DFT results

| crystal | system | functional | shortest nonbonded distance from adsorbate H to surface C [Å] | largest change in C-O bond length on adsorption [Å] | largest change in C-H bond length on adsorption [Å] | largest change in O-H bond length on adsorption [Å] |
|---|---|---|---|---|---|---|
| MeOH adsorbed on graphite(0001) | molecular adsorption, coverage 0.77 nm⁻² | r²SCAN+rVV10 | 2.58 | -0.002 | 0.002 | 0.001 |